Relaxed structures from a DFT study of In on B's site at the P core of the 30° Shockley partial in BP (F-43m)

They can include metastable forms and reference structures, such as a clean host or a free molecule. Learned potentials proposed many of the starting structures, and made any amorphous part.

The defect in the dipole's cell (B287InP288), relaxed in r2SCAN:
576
Lattice="17.1489 -15.7539 0.7958 16.2748 15.7539 -0.6512 0 0 12.8304" pbc="T T T"
P 10.005 7.545 -0.246
B 11.879 8.192 -0.154
B 22.996 8.186 -0.197
B 13.855 2.941 -0.058
P 13.78 4.908 -0.101
P 19.338 4.91 -0.081
B 15.63 5.562 -0.08
B 21.174 5.571 -0.124
P 15.611 7.525 -0.094
P 21.157 7.523 -0.135
B 17.462 8.174 -0.09
P 17.465 10.135 -0.07
P 11.894 10.168 -0.136
B 13.769 10.808 -0.077
B 19.313 10.782 -0.089
P 17.552 2.288 -0.01
B 19.383 2.95 -0.036
P 19.331 12.739 -0.041
P 13.813 12.775 -0.014
B 15.686 13.429 0.009
P 10.352 -0.422 0.136
P 15.799 -0.336 0.09
B 12.136 0.305 0.08
B 17.626 0.324 0.069
B 10.385 -2.38 0.231
B 21.469 -2.275 0.213
B 8.579 -5.032 0.378
B 25.287 -4.854 0.446
P 8.584 -3.122 0.373
P 25.292 -2.853 0.406
P 6.72 -5.634 0.467
B 4.891 -2.375 0.558
B 27.209 -2.249 0.728
P 4.918 -0.397 0.673
B 3.15 0.325 0.768
P 32.958 -0.337 0.921
P 3.29 2.314 0.905
B 31.144 0.335 0.966
B 5.149 2.962 0.952
P 27.365 -0.281 1.088
P 5.284 4.936 1.087
P 9.304 2.141 1.19
B 27.597 3.023 1.227
B 7.163 5.63 1.216
P 27.618 4.964 1.256
B 9.071 8.23 1.319
P 25.767 2.396 1.411
P 10.968 4.91 1.424
B 23.935 5.607 1.374
P 23.925 7.546 1.38
B 11.07 2.932 1.466
B 22.144 2.968 1.506
P 16.564 4.906 1.534
P 22.107 4.926 1.467
B 12.831 5.565 1.484
B 18.408 5.56 1.523
P 12.819 7.539 1.467
P 18.388 7.519 1.51
B 14.682 8.184 1.506
B 20.233 8.171 1.481
P 20.23 10.124 1.496
P 14.691 10.152 1.528
B 16.551 10.8 1.544
P 7.659 -0.537 1.581
B 20.408 0.335 1.645
P 14.777 2.285 1.584
P 20.321 2.298 1.567
B 16.616 2.943 1.582
P 16.588 12.765 1.601
B 18.445 13.42 1.592
P 14.958 -13.434 1.75
B 16.81 -12.771 1.739
P 13.035 -0.349 1.717
P 18.579 -0.329 1.676
P 24.075 -0.272 1.669
B 9.408 0.238 1.689
B 14.864 0.32 1.685
P 16.86 -10.807 1.801
B 18.719 -10.152 1.816
P 18.741 -8.184 1.844
B 15.035 -7.532 1.842
P 15.023 -5.573 1.833
B 16.866 -4.914 1.822
P 11.297 -2.993 1.849
P 16.826 -2.952 1.778
B 13.119 -2.313 1.792
B 18.668 -2.292 1.775
B 13.184 -10.142 1.852
P 13.191 -8.189 1.871
B 20.602 -7.529 1.883
P 20.599 -5.558 1.87
B 11.325 -4.948 1.888
B 22.458 -4.891 1.928
P 22.429 -2.921 1.864
B 24.282 -2.228 1.923
P 24.333 -8.157 1.999
B 9.499 -7.566 1.968
P 9.493 -5.625 1.975
B 7.647 -2.436 1.961
B 25.762 0.537 1.987
P 26.233 -5.536 2.095
B 5.799 -4.987 2.093
P 5.806 -3.044 2.123
B 5.935 0.223 2.239
B 28.119 -4.913 2.252
P 28.154 -2.943 2.319
B 30.055 -2.31 2.393
P 2.255 -0.345 2.368
B 0.44 0.331 2.414
P 5.853 2.149 2.534
P 30.24 -0.332 2.557
B 28.462 0.339 2.634
P 28.509 2.333 2.775
P 8.13 5.182 2.884
B 26.699 5.615 2.881
B 24.839 3.115 2.978
P 24.84 5.014 2.972
B 10.043 5.622 2.992
P 10.037 7.588 2.965
B 23.003 8.179 3.011
P 23.057 2.335 3.115
In 8.065 2.814 3.058
P 13.773 4.906 3.11
P 19.342 4.909 3.126
B 15.627 5.56 3.129
B 21.18 5.569 3.082
P 15.61 7.525 3.114
P 21.16 7.523 3.072
B 11.897 8.222 3.057
B 17.463 8.176 3.118
P 17.469 10.139 3.137
P 11.903 10.187 3.076
B 13.773 10.819 3.135
B 19.321 10.788 3.119
B 23.091 0.357 3.22
P 11.98 2.269 3.154
P 17.557 2.289 3.196
B 13.826 2.939 3.167
B 19.39 2.948 3.17
P 19.352 12.749 3.169
P 13.811 12.782 3.199
B 15.681 13.433 3.223
P 17.709 -13.438 3.333
P 15.814 -0.334 3.294
P 21.304 -0.313 3.284
B 12.081 0.305 3.312
B 17.644 0.325 3.273
B 14.067 -12.762 3.382
B 19.576 -12.777 3.354
P 14.098 -10.802 3.435
P 19.638 -10.809 3.422
B 15.946 -10.148 3.417
P 15.96 -8.186 3.441
B 17.811 -7.531 3.445
P 17.801 -5.567 3.435
B 14.093 -4.923 3.438
P 14.056 -2.963 3.397
P 19.613 -2.946 3.403
B 15.888 -2.298 3.371
B 21.457 -2.274 3.425
P 10.249 -0.387 3.387
B 21.51 -10.158 3.479
P 10.428 -8.203 3.547
P 21.538 -8.181 3.504
B 12.268 -7.541 3.487
P 12.257 -5.59 3.48
B 19.653 -4.91 3.455
B 10.36 -2.341 3.457
B 23.408 -7.52 3.597
P 23.416 -5.535 3.568
B 8.555 -4.964 3.591
P 8.542 -3.001 3.588
P 25.304 -2.867 3.609
P 6.719 -5.627 3.676
B 25.294 -4.862 3.654
B 4.932 -2.37 3.782
B 27.234 -2.262 3.919
P 5.055 -0.4 3.887
B 25.798 0.533 3.874
B 3.23 0.318 3.969
P 27.476 -0.295 4.187
P 32.937 -0.335 4.153
B 31.118 0.335 4.202
P 3.314 2.304 4.181
B 5.184 2.933 4.23
P 5.297 4.924 4.29
B 27.612 3.029 4.405
P 25.791 2.39 4.476
P 27.623 4.967 4.455
B 7.167 5.629 4.485
B 9.07 8.229 4.537
P 10.966 4.902 4.645
B 23.934 5.609 4.607
P 23.925 7.547 4.604
B 22.139 2.969 4.724
P 16.565 4.906 4.741
P 22.105 4.927 4.682
B 12.83 5.561 4.695
B 18.409 5.56 4.729
P 12.819 7.537 4.675
P 18.388 7.519 4.717
B 14.682 8.182 4.715
B 20.232 8.17 4.688
P 14.692 10.15 4.735
P 20.229 10.122 4.707
P 24.181 -0.266 4.765
P 14.78 2.285 4.795
P 20.317 2.298 4.783
B 11.087 2.915 4.766
B 16.618 2.944 4.788
B 16.554 10.799 4.752
P 16.592 12.764 4.806
B 18.449 13.42 4.797
P 13.054 -0.349 4.911
P 18.569 -0.329 4.9
B 14.875 0.321 4.882
B 20.391 0.335 4.875
P 9.325 2.107 4.935
P 14.952 -13.434 4.966
B 16.807 -12.771 4.957
P 16.859 -10.807 5.012
B 18.719 -10.151 5.029
B 15.035 -7.531 5.05
P 15.022 -5.573 5.042
B 16.866 -4.914 5.031
P 16.825 -2.952 4.988
B 13.123 -2.312 4.995
B 18.665 -2.293 4.986
B 13.187 -10.14 5.056
P 13.192 -8.188 5.078
P 18.741 -8.183 5.053
B 20.604 -7.527 5.094
P 20.602 -5.555 5.078
B 11.326 -4.948 5.089
B 22.464 -4.886 5.138
P 11.3 -2.992 5.054
P 22.44 -2.912 5.069
B 24.306 -2.221 5.114
B 9.349 0.191 5.072
B 9.499 -7.567 5.164
P 9.494 -5.627 5.162
P 24.332 -8.159 5.265
P 26.23 -5.535 5.31
B 5.797 -4.994 5.308
B 7.629 -2.439 5.267
P 5.801 -3.055 5.355
B 28.113 -4.908 5.467
P 28.144 -2.933 5.538
B 5.924 0.304 5.538
B 30.04 -2.305 5.609
P 2.283 -0.348 5.559
B 0.467 0.332 5.608
P 7.627 -0.551 5.684
P 30.154 -0.322 5.793
P 6.192 2.262 5.836
B 28.311 0.362 5.873
P 28.463 2.338 5.987
P 8.14 4.878 6.116
B 26.703 5.605 6.087
B 8.157 2.864 6.239
B 24.901 2.962 6.176
P 24.872 4.933 6.174
B 10.012 5.556 6.209
P 10.008 7.546 6.172
B 22.996 8.185 6.219
P 23.083 2.316 6.315
P 13.782 4.909 6.322
P 19.338 4.91 6.334
B 15.633 5.563 6.338
B 21.175 5.571 6.29
P 15.612 7.527 6.323
P 21.157 7.523 6.28
B 11.881 8.193 6.263
B 17.465 8.177 6.326
P 17.468 10.139 6.346
P 11.894 10.169 6.281
B 13.769 10.808 6.339
B 19.319 10.788 6.328
B 23.226 0.361 6.4
P 12.037 2.275 6.388
P 17.552 2.289 6.406
B 13.861 2.943 6.395
B 19.384 2.95 6.378
P 13.813 12.775 6.402
P 19.341 12.75 6.378
B 15.685 13.429 6.425
P 17.708 -13.438 6.548
P 15.8 -0.336 6.507
P 21.377 -0.314 6.471
B 12.151 0.301 6.511
B 17.627 0.324 6.485
B 14.045 -12.769 6.593
B 19.564 -12.776 6.577
P 14.09 -10.806 6.644
P 19.641 -10.809 6.631
B 15.942 -10.151 6.626
P 15.958 -8.187 6.649
P 17.803 -5.566 6.642
B 14.089 -4.923 6.646
P 14.051 -2.963 6.607
P 19.619 -2.943 6.609
B 15.884 -2.299 6.58
B 21.469 -2.275 6.63
P 10.373 -0.426 6.613
B 21.52 -10.166 6.688
P 21.541 -8.183 6.714
B 12.265 -7.543 6.694
B 17.811 -7.531 6.653
P 12.252 -5.59 6.689
B 19.656 -4.908 6.663
B 10.388 -2.381 6.684
P 10.422 -8.202 6.754
B 23.403 -7.5 6.823
P 23.411 -5.524 6.786
B 8.581 -5.035 6.796
P 8.587 -3.126 6.796
P 25.292 -2.853 6.824
P 6.722 -5.636 6.884
B 25.288 -4.854 6.868
B 4.907 -2.353 6.986
B 27.209 -2.249 7.145
P 4.959 -0.356 7.11
B 3.173 0.329 7.194
P 32.957 -0.338 7.339
B 31.143 0.335 7.383
P 3.353 2.309 7.364
B 5.261 2.95 7.433
P 27.363 -0.281 7.504
P 5.304 4.923 7.507
B 27.595 3.023 7.641
P 27.617 4.963 7.671
B 7.188 5.554 7.668
B 9.069 8.217 7.741
P 25.765 2.396 7.826
P 10.969 4.902 7.847
B 23.936 5.606 7.788
P 23.925 7.544 7.795
P 9.149 2.241 7.898
B 11.018 2.928 7.922
B 22.145 2.968 7.921
P 22.108 4.925 7.881
B 12.831 5.563 7.903
B 18.411 5.561 7.938
P 12.816 7.534 7.883
P 18.389 7.52 7.926
B 14.68 8.182 7.922
B 20.234 8.172 7.896
P 14.689 10.15 7.944
P 20.232 10.125 7.912
P 7.676 -0.551 8.021
P 14.792 2.285 8.013
P 20.323 2.298 7.981
B 16.626 2.944 8.004
P 16.568 4.906 7.951
B 16.551 10.8 7.96
P 16.588 12.765 8.016
B 18.445 13.422 8.007
P 13.045 -0.351 8.143
P 18.58 -0.329 8.091
P 24.074 -0.271 8.084
B 9.392 0.277 8.148
B 14.872 0.32 8.107
B 20.408 0.336 8.059
P 14.954 -13.434 8.169
B 16.804 -12.771 8.162
P 16.86 -10.807 8.219
B 18.721 -10.151 8.236
P 15.023 -5.574 8.248
B 16.866 -4.914 8.237
P 16.827 -2.952 8.193
B 13.123 -2.316 8.213
B 18.668 -2.292 8.19
B 13.183 -10.143 8.266
P 13.191 -8.191 8.285
P 18.74 -8.184 8.261
B 15.034 -7.532 8.256
B 20.603 -7.531 8.302
P 20.599 -5.558 8.287
B 11.328 -4.957 8.309
P 11.304 -3.006 8.279
P 22.427 -2.917 8.283
B 24.282 -2.227 8.339
P 24.35 -8.201 8.445
B 9.499 -7.569 8.384
P 9.495 -5.63 8.392
B 22.456 -4.885 8.351
B 7.651 -2.447 8.385
B 25.761 0.538 8.402
P 26.232 -5.544 8.513
B 5.8 -4.987 8.509
P 5.811 -3.043 8.541
B 28.115 -4.919 8.669
P 28.152 -2.947 8.735
B 6.024 0.291 8.687
B 30.052 -2.313 8.809
P 2.261 -0.345 8.781
B 0.443 0.33 8.828
P 30.237 -0.334 8.972
B 28.46 0.338 9.049
P 6.21 2.257 9.034
P 28.504 2.332 9.19
P 8.132 4.873 9.322
B 26.698 5.614 9.297
B 8.134 2.866 9.377
B 24.839 3.115 9.393
P 24.84 5.014 9.388
B 10.007 5.551 9.412
P 10.005 7.542 9.379
B 23.003 8.176 9.426
P 23.057 2.335 9.53
P 13.775 4.906 9.526
P 19.345 4.909 9.541
B 15.629 5.56 9.544
B 21.182 5.569 9.497
P 15.61 7.525 9.53
P 21.161 7.522 9.487
B 11.877 8.191 9.471
B 17.464 8.177 9.533
P 11.89 10.169 9.49
B 13.765 10.808 9.55
B 19.323 10.79 9.533
B 23.091 0.358 9.635
P 11.975 2.273 9.569
P 17.568 2.289 9.612
B 13.828 2.94 9.585
B 19.396 2.948 9.585
P 17.47 10.14 9.552
P 13.806 12.775 9.613
P 19.354 12.753 9.581
B 15.677 13.429 9.636
P 17.714 -13.439 9.747
P 15.82 -0.337 9.711
P 21.304 -0.31 9.699
B 12.076 0.308 9.729
B 17.649 0.325 9.689
B 14.06 -12.762 9.796
B 19.59 -12.776 9.769
P 14.096 -10.802 9.85
P 19.645 -10.809 9.837
B 15.943 -10.146 9.831
P 17.8 -5.566 9.85
P 14.061 -2.966 9.814
P 19.613 -2.945 9.818
B 15.892 -2.3 9.787
B 21.456 -2.27 9.84
P 10.24 -0.387 9.802
B 21.521 -10.165 9.896
P 15.958 -8.185 9.856
P 21.542 -8.187 9.92
B 12.27 -7.547 9.902
B 17.809 -7.529 9.859
P 12.261 -5.6 9.895
B 14.095 -4.926 9.853
B 19.652 -4.909 9.87
B 10.359 -2.345 9.875
P 10.428 -8.205 9.963
B 23.413 -7.532 10.013
P 23.418 -5.541 9.982
B 8.556 -4.969 10.008
P 8.543 -3.01 10.008
P 25.304 -2.868 10.024
P 6.72 -5.631 10.091
B 25.293 -4.865 10.07
B 4.936 -2.357 10.188
B 27.233 -2.263 10.334
P 5.069 -0.377 10.291
B 25.797 0.533 10.289
B 3.237 0.319 10.373
P 27.474 -0.296 10.602
P 32.933 -0.338 10.564
B 31.115 0.334 10.614
P 3.359 2.302 10.56
B 5.26 2.941 10.63
P 5.304 4.92 10.713
B 27.61 3.029 10.821
P 25.79 2.39 10.892
P 27.622 4.966 10.871
B 7.185 5.556 10.875
B 9.067 8.218 10.947
P 9.114 2.23 11.039
B 23.935 5.608 11.023
P 23.925 7.546 11.019
B 10.999 2.921 11.12
B 22.141 2.969 11.14
P 10.96 4.897 11.051
P 22.105 4.927 11.098
B 12.827 5.558 11.109
B 18.41 5.56 11.144
P 12.815 7.53 11.089
P 18.388 7.519 11.132
B 14.679 8.179 11.129
B 20.232 8.169 11.102
P 14.69 10.146 11.15
P 20.228 10.121 11.12
P 24.18 -0.266 11.18
P 14.792 2.285 11.199
P 20.319 2.299 11.2
B 16.626 2.943 11.198
P 16.567 4.906 11.155
B 16.551 10.797 11.165
P 16.589 12.762 11.218
B 18.445 13.418 11.207
P 13.053 -0.349 11.322
P 18.571 -0.329 11.317
B 14.877 0.32 11.294
B 20.392 0.336 11.292
P 14.947 -13.434 11.375
B 16.798 -12.77 11.361
P 16.856 -10.806 11.423
B 18.718 -10.147 11.438
B 16.866 -4.914 11.447
P 16.826 -2.953 11.404
B 13.124 -2.315 11.408
B 18.666 -2.292 11.402
B 9.278 0.269 11.404
B 13.186 -10.141 11.472
P 13.192 -8.19 11.494
P 18.739 -8.181 11.465
B 15.035 -7.532 11.466
B 20.602 -7.526 11.505
P 15.023 -5.573 11.458
P 20.601 -5.554 11.491
B 11.329 -4.957 11.499
B 22.462 -4.881 11.546
P 11.305 -3.005 11.459
P 22.438 -2.91 11.48
B 24.305 -2.22 11.528
P 24.349 -8.2 11.649
B 9.499 -7.569 11.58
P 9.495 -5.631 11.578
P 26.229 -5.543 11.722
B 5.795 -4.995 11.719
B 7.624 -2.437 11.678
P 5.796 -3.057 11.762
B 28.11 -4.914 11.88
P 28.143 -2.937 11.952
B 30.038 -2.307 12.023
P 2.275 -0.349 11.962
B 0.462 0.33 12.013
B 5.899 0.299 11.958
P 7.608 -0.542 12.078
P 30.153 -0.324 12.207
B 28.311 0.361 12.287
P 6.167 2.262 12.25
P 28.463 2.338 12.402
B 8.117 2.875 12.523
P 8.126 4.883 12.528
B 26.704 5.605 12.503
B 24.902 2.962 12.593
P 24.873 4.933 12.59
B 10.005 5.554 12.617
P 23.083 2.316 12.732
B 23.226 0.361 12.816
P 12.025 2.278 12.75
P 17.703 -13.437 12.937
B 19.554 -12.774 12.949
P 21.378 -0.314 12.887
B 14.045 -12.769 13.007
P 19.637 -10.807 13.036
B 15.941 -10.151 13.039
P 14.051 -2.963 13.021
P 19.619 -2.942 13.024
B 15.884 -2.299 12.995
P 14.09 -10.807 13.059
B 21.514 -10.158 13.096
P 15.958 -8.187 13.064
P 21.538 -8.179 13.121
B 12.265 -7.544 13.11
B 17.811 -7.53 13.067
P 12.252 -5.591 13.103
P 17.803 -5.566 13.057
B 14.089 -4.923 13.061
B 19.656 -4.908 13.077
P 10.423 -8.202 13.17
B 23.403 -7.502 13.205
P 23.411 -5.525 13.181
